DFT results

Formula	Theory	Remark	Thermal conductivity at 600 K from Allen-Feldman theory [W/m-K]
amorphous Al16.5Si14.6Zr3.8B3.4O51.8N9.9	r2SCAN+rVV10	a learned potential made the glass; this method failed its lab check; its conductivities tend to be low	1.24